Calculated properties

Cu2CdIn2Se5 [Cm], temperature: 300 / Boltzmann equation in the hybrid HSE06 / average lattice thermal conductivity at 300 K from the Boltzmann transport equation (HSE06): 4.50 W/m·K / phonon thermal conductivity κph in the direction where it is lowest, from the Boltzmann equation with HSE06 at 300 K: 4.24 W/m·K / anisotropy factor κ_lat(max)/κ_lat(min) at T = 300 K from the BTE with the HSE06 hybrid functional: 1.18 / avg. phonon linewidth/frequency (300 K, BTE, HSE06): 3.87 % / HSE06 BTE fraction of phonon thermal conductivity arising from intermode tunneling at 300 K: 3.22 %
Na5 O5 V1 [Pbcm], temperature: 300 / Boltzmann equation in the hybrid HSE06 / average lattice thermal conductivity at 300 K from the Boltzmann transport equation (HSE06): 1.78 W/m·K / phonon thermal conductivity κph in the direction where it is lowest, from the Boltzmann equation with HSE06 at 300 K: 1.45 W/m·K / anisotropy factor κ_lat(max)/κ_lat(min) at T = 300 K from the BTE with the HSE06 hybrid functional: 1.37 / avg. phonon linewidth/frequency (300 K, BTE, HSE06): 4.20 % / HSE06 BTE fraction of phonon thermal conductivity arising from intermode tunneling at 300 K: 34.33 %
Cd6 O8 Pb1 [Fm-3m], temperature: 300 / Boltzmann equation in the hybrid HSE06 / average lattice thermal conductivity at 300 K from the Boltzmann transport equation (HSE06): 3.16 W/m·K / phonon thermal conductivity κph in the direction where it is lowest, from the Boltzmann equation with HSE06 at 300 K: 3.16 W/m·K / anisotropy factor κ_lat(max)/κ_lat(min) at T = 300 K from the BTE with the HSE06 hybrid functional: 1.00 / avg. phonon linewidth/frequency (300 K, BTE, HSE06): 6.94 % / HSE06 BTE fraction of phonon thermal conductivity arising from intermode tunneling at 300 K: 15.63 %
chalcopyrite cadmium tin arsenide, temperature: 300 / Boltzmann equation in the hybrid HSE06 / average lattice thermal conductivity at 300 K from the Boltzmann transport equation (HSE06): 9.29 W/m·K / phonon thermal conductivity κph in the direction where it is lowest, from the Boltzmann equation with HSE06 at 300 K: 9.26 W/m·K / anisotropy factor κ_lat(max)/κ_lat(min) at T = 300 K from the BTE with the HSE06 hybrid functional: 1.01 / avg. phonon linewidth/frequency (300 K, BTE, HSE06): 1.31 % / HSE06 BTE fraction of phonon thermal conductivity arising from intermode tunneling at 300 K: 1.34 %; vs experimental value: thermal conductivity 4 W/(m K) (chalcopyrite, 300 K)
CaFe3Si4O12 [P21], temperature: 300 / Boltzmann equation in the hybrid HSE06 (remark: without scattering by spins) / average lattice thermal conductivity at 300 K from the Boltzmann transport equation (HSE06): 3.86 W/m·K / phonon thermal conductivity κph at 300 K in the direction of poorest heat conduction, calculated with HSE06: 2.98 W/m·K / anisotropy factor κ_lat(max)/κ_lat(min) at T = 300 K from the BTE with the HSE06 hybrid functional: 1.88
CaTa4VO12 [P1], temperature: 300 / Boltzmann equation in the hybrid HSE06 (remark: without scattering by spins) / average lattice thermal conductivity at 300 K from the Boltzmann transport equation (HSE06): 3.56 W/m·K / phonon thermal conductivity κph in the direction where it is lowest, from the Boltzmann equation with HSE06 at 300 K: 2.79 W/m·K / anisotropy factor κ_lat(max)/κ_lat(min) at T = 300 K from the BTE with the HSE06 hybrid functional: 1.52
Zn5OS4 [I-4m2], temperature: 300 / Boltzmann equation in the hybrid HSE06 / average lattice thermal conductivity at 300 K from the Boltzmann transport equation (HSE06): 14.55 W/m·K / phonon thermal conductivity κph in the direction where it is lowest, from the Boltzmann equation with HSE06 at 300 K: 12.58 W/m·K / anisotropy factor κ_lat(max)/κ_lat(min) at T = 300 K from the BTE with the HSE06 hybrid functional: 1.23 / avg. phonon linewidth/frequency (300 K, BTE, HSE06): 2.39 % / HSE06 BTE fraction of phonon thermal conductivity arising from intermode tunneling at 300 K: 1.75 %
Ca2 S1 Te2 Zn1 [Cmc21], temperature: 300 / Boltzmann equation in the hybrid HSE06 / average lattice thermal conductivity at 300 K from the Boltzmann transport equation (HSE06): 2.62 W/m·K / phonon thermal conductivity κph in the direction where it is lowest, from the Boltzmann equation with HSE06 at 300 K: 2.00 W/m·K / anisotropy factor κ_lat(max)/κ_lat(min) at T = 300 K from the BTE with the HSE06 hybrid functional: 1.69 / avg. phonon linewidth/frequency (300 K, BTE, HSE06): 2.61 % / HSE06 BTE fraction of phonon thermal conductivity arising from intermode tunneling at 300 K: 5.04 %
O6 Pb2 Pt1 [Pnnm], temperature: 300 / Boltzmann equation in the hybrid HSE06 / average lattice thermal conductivity at 300 K from the Boltzmann transport equation (HSE06): 14.61 W/m·K / phonon thermal conductivity κph in the direction where it is lowest, from the Boltzmann equation with HSE06 at 300 K: 8.80 W/m·K / anisotropy factor κ_lat(max)/κ_lat(min) at T = 300 K from the BTE with the HSE06 hybrid functional: 2.43 / avg. phonon linewidth/frequency (300 K, BTE, HSE06): 1.10 % / HSE06 BTE fraction of phonon thermal conductivity arising from intermode tunneling at 300 K: 1.00 %
Cu1 Gd3 O6 [P-1], temperature: 300 / Boltzmann equation in the hybrid HSE06 (remark: without scattering by spins) / average lattice thermal conductivity at 300 K from the Boltzmann transport equation (HSE06): 3.91 W/m·K / phonon thermal conductivity κph at 300 K in the direction of poorest heat conduction, calculated with HSE06: 3.37 W/m·K / anisotropy factor κ_lat(max)/κ_lat(min) at T = 300 K from the BTE with the HSE06 hybrid functional: 1.27
NiAs-type MgTe [P63/mmc], temperature: 300 / Boltzmann equation in the hybrid HSE06 / average lattice thermal conductivity at 300 K from the Boltzmann transport equation (HSE06): 2.54 W/m·K / phonon thermal conductivity κph in the direction where it is lowest, from the Boltzmann equation with HSE06 at 300 K: 2.17 W/m·K / anisotropy factor κ_lat(max)/κ_lat(min) at T = 300 K from the BTE with the HSE06 hybrid functional: 1.51 / avg. phonon linewidth/frequency (300 K, BTE, HSE06): 5.41 % / HSE06 BTE fraction of phonon thermal conductivity arising from intermode tunneling at 300 K: 5.52 %
magnesium orthovanadate [Cmce], temperature: 300 / Boltzmann equation in the hybrid HSE06 / average lattice thermal conductivity at 300 K from the Boltzmann transport equation (HSE06): 7.75 W/m·K / phonon thermal conductivity κph in the direction where it is lowest, from the Boltzmann equation with HSE06 at 300 K: 7.21 W/m·K / anisotropy factor κ_lat(max)/κ_lat(min) at T = 300 K from the BTE with the HSE06 hybrid functional: 1.21 / avg. phonon linewidth/frequency (300 K, BTE, HSE06): 1.70 % / HSE06 BTE fraction of phonon thermal conductivity arising from intermode tunneling at 300 K: 8.42 %